Computed values

Formula, Case, Theory, Remark, "Free-surface minus interface segregation energy per solute atom (Rice-Wang, negative = embrittling), with the solute at its as-cleaved surface site [eV]"
"grain-boundary La in bcc Mo, S3 (112)[1-10] symmetric tilt boundary", one solute atom per 0.73 nm², RPBE, only its sign in r2SCAN was checked against measurements, -4.05